1. MgAg₁₄Ge (space group Amm2): r²SCAN ρλ figure of merit along the worst transport axis 15.1 ×10⁻¹⁶ Ω m²
2. YRh2Si2 (space group I4/mmm): r²SCAN ρλ figure of merit along the worst transport axis 19.0 ×10⁻¹⁶ Ω m²
3. Ba₂Ag₃In₄Ga (space group P4̄m2): r²SCAN ρλ figure of merit along the worst transport axis 35.3 ×10⁻¹⁶ Ω m²
4. MnPt₅ (space group Cmmm): r²SCAN ρλ figure of merit along the worst transport axis 12.7 ×10⁻¹⁶ Ω m², degree of spin polarization of the current 21 %
5. BaMn₄O₈ (space group I4/m): r²SCAN+U ρλ figure of merit along the worst transport axis 252 ×10⁻¹⁶ Ω m², degree of spin polarization of the current 100 %
6. NiRh₅Al₄ (space group P4/mmm): r²SCAN ρλ figure of merit along the worst transport axis 33.5 ×10⁻¹⁶ Ω m², degree of spin polarization of the current 35 %
7. HfTiCu₄ (space group Cmmm): r²SCAN ρλ figure of merit along the worst transport axis 62.0 ×10⁻¹⁶ Ω m²
8. Nb₃B₄ (space group Immm): r²SCAN ρλ figure of merit along the worst transport axis 13.0 ×10⁻¹⁶ Ω m²
9. Y₄PdSn₃ (space group Pmm2): r²SCAN ρλ figure of merit along the worst transport axis 52.1 ×10⁻¹⁶ Ω m²
10. CrNiRh2 (space group I4/mmm): r²SCAN ρλ figure of merit along the worst transport axis 8.99 ×10⁻¹⁶ Ω m²
11. Sr₂CrPt₄Ge₃ (space group P4̄m2): r²SCAN ρλ figure of merit along the worst transport axis 272 ×10⁻¹⁶ Ω m²
12. La₃Pd₂Ag₃ (space group Cmcm): r²SCAN ρλ figure of merit along the worst transport axis 42.7 ×10⁻¹⁶ Ω m²